| Formula | Space group | Theory | Mean bond length between the Au site and its 9 nearest neighbours [Å] |
|---|---|---|---|
| Ni3AuSn3 | Cm | PBEsol | 2.778 |